First-principles data

bare (111)-oriented aluminum surface, ordered monolayer of the amine C8H19N (R-NH2 → RNH2*, R = octyl), 4.15 molecules per nm², 2 per cell; optB88-vdW on rev-vdW-DF2 geometries (remark: not checked against measurements; a thicker slab binds a little more weakly); reaction energy per molecule relative to the uncoated surface and gas-phase molecules (negative = favorable): -1.52 eV